{"compound": "chalcopyrite copper gallium diselenide", "system": "(101) surface, Se termination above Ga, Se and Ga, from the bulk band edges", "method": "r²SCAN", "valence band maximum below the vacuum level [eV]": 5.11}
{"compound": "hexagonal Ca6MnN5", "space_group": "P6_3/mcm, #193", "system": "(10-11) surface, N termination above Ca and MnN, from the bulk band edges", "method": "r²SCAN", "valence band maximum below the vacuum level [eV]": 2.71}
{"compound": "monoclinic lithium tetrachloroaluminate (LiAlCl4)", "space_group": "P2_1/c, #14", "system": "(100) surface, Cl termination above Cl and Al, from the bulk band edges", "method": "r²SCAN", "valence band maximum below the vacuum level [eV]": 8.97}
{"compound": "tetragonal CrF7Rb3", "space_group": "P4/mbm, #127", "system": "(110) surface, half a plane of Rb2F2 termination above Rb, from the bulk band edges", "method": "r²SCAN+U", "valence band maximum below the vacuum level [eV]": 6.15}
{"compound": "trigonal AgAlF6Mg", "space_group": "P-31c, #163", "system": "(10-10) surface, Mg (out of MgAl) termination above 2 F, 2 F, Al (out of MgAl) and 2 F, from the bulk band edges", "method": "HSE06", "valence band maximum below the vacuum level [eV]": 6.18}
{"compound": "hexagonal CFMgO3Rb", "space_group": "P-62m, #189", "system": "(11-20) surface, 2 Rb termination above 2 O, from the bulk band edges", "method": "r²SCAN", "valence band maximum below the vacuum level [eV]": 4.45}
{"compound": "monoclinic CuNbO3", "space_group": "P2_1/c, #14", "system": "(100) surface, O termination above CuNbO, from the bulk band edges", "method": "HSE06", "valence band maximum below the vacuum level [eV]": 6.08}
{"compound": "rhombohedral Cl3H6O6Rb3Te", "space_group": "R-3c, #167", "system": "(02-21) surface, Rb (out of RbHO2) termination above H, O, HCl, RbCl, Cl (out of HCl) and RbHO2, from the bulk band edges", "method": "HSE06", "valence band maximum below the vacuum level [eV]": 7.56}
{"compound": "tetragonal HfPd4Sb4Ti2", "space_group": "I-42m, #121", "system": "(110) surface, Pd termination above Ti2Sb2, from the bulk band edges", "method": "HSE06", "valence band maximum below the vacuum level [eV]": 4.58}
{"compound": "AgCr5S8", "space_group": "P21/m", "system": "(001) surface, ending in Ag over 2 S, from the bulk band edges", "method": "HSE06", "valence band maximum below the vacuum level [eV]": 5.01}
{"compound": "monoclinic Cd2Te3Zn", "space_group": "Cc, #9", "system": "(33-1) surface, Cd2Te3Zn termination above Cd2Te3Zn, from the bulk band edges", "method": "r²SCAN+rVV10", "valence band maximum below the vacuum level [eV]": 5.48}
{"compound": "triclinic C2H4CuN8O2", "space_group": "P-1, #2", "system": "(100) surface, H termination above 2 N, from the bulk band edges", "method": "HSE06", "valence band maximum below the vacuum level [eV]": 8.36}
{"compound": "orthorhombic K3NbS4", "space_group": "Pnma, #62", "system": "(001) surface, KS termination above 2 S, Nb and 2 K, from the bulk band edges", "method": "r²SCAN+rVV10", "valence band maximum below the vacuum level [eV]": 6.11}
{"compound": "orthorhombic Ca2O4V", "space_group": "Pbam, #55", "system": "(201) surface, Ca termination above O, from the bulk band edges", "method": "r²SCAN+U", "valence band maximum below the vacuum level [eV]": 3.38}
{"compound": "α-manganese tetrafluoride", "system": "(110) surface, 2 F termination above half a plane of F, half a plane of F and 2 Mn, from the bulk band edges", "method": "r²SCAN+U", "valence band maximum below the vacuum level [eV]": 11.29}
{"compound": "Cd4Te3Se", "space_group": "Pmm2", "system": "(010) surface, ending in CdTe over CdTe and CdTe, from the bulk band edges", "method": "HSE06", "valence band maximum below the vacuum level [eV]": 5.74}
{"compound": "ferroelectric orthorhombic hafnium oxide", "system": "(210) surface, HfO termination above HfO and O, from the bulk band edges", "method": "r²SCAN", "valence band maximum below the vacuum level [eV]": 7.01}
{"compound": "alpha-Hg3S2Cl2", "space_group": "I213", "system": "(100) surface, ending in Hg over 2 S, from the bulk band edges", "method": "r²SCAN+rVV10", "valence band maximum below the vacuum level [eV]": 6.47}
{"compound": "tetragonal Cd2MgTe4Zn", "space_group": "I-4, #82", "system": "(001) surface, Mg (out of MgCd) termination above 2 Te, from the bulk band edges", "method": "r²SCAN+rVV10", "valence band maximum below the vacuum level [eV]": 6.53}
{"compound": "monoclinic IrO6PdSr2", "space_group": "C2/m, #12", "system": "(100) surface, Sr termination above O, from the bulk band edges", "method": "HSE06", "remark": "The ionisation energy lies outside the usual range, so it may be wrong", "valence band maximum below the vacuum level [eV]": 2.36}
{"compound": "monoclinic C3H4KN7O", "space_group": "P2_1, #4", "system": "(100) surface, 2 H termination above CN (out of CH2N), half a plane of N4O2, C, 2 H (out of CH2N) and C, from the bulk band edges", "method": "HSE06", "valence band maximum below the vacuum level [eV]": 6.61}
{"compound": "LiNbO3-type zinc metastannate", "space_group": "R3c, #161", "system": "(0001) surface, half a plane of Sn termination above Zn, from the bulk band edges", "method": "r²SCAN", "valence band maximum below the vacuum level [eV]": 6.57}
{"compound": "PbFCl-type PrOCl", "space_group": "P4/nmm", "system": "(001) surface, ending in Cl over Pr, from the bulk band edges", "method": "HSE06", "remark": "4f levels left out", "valence band maximum below the vacuum level [eV]": 8.10}
{"compound": "hexagonal Al6B5F3O15", "space_group": "P6_3/m, #176", "system": "(10-10) surface, half a plane of F termination above 2 O, from the bulk band edges", "method": "r²SCAN", "valence band maximum below the vacuum level [eV]": 8.92}